Calculated properties

## MgTe (F-43m), +1% biaxial strain in the (110) plane, other dimensions held
DFT-PBEsol results
energy relative to the unstrained cell: 1.637 meV/atom
mean in-plane stress, positive in tension: 0.794 GPa

## Sc6WO12 (R-3), +2.4% biaxial strain in the (0001) plane
PET-OMAD-S+D3(BJ) (machine-learned potential) results
energy relative to the unstrained cell: 12.30 meV/atom
mean in-plane stress, positive in tension: 7.101 GPa

## α-GeTe, +4.5% shear strain between [1-100] and [11-20]
DFT-PBEsol results
energy relative to the unstrained cell: 7.176 meV/atom
shear stress: 1.942 GPa

## Ga2Al2PAs3 (P3m1), +2% uniaxial strain along [0001]
GFN1-xTB (tight binding) results
energy relative to the unstrained cell: 3.080 meV/atom
uniaxial stress, positive in tension: 2.162 GPa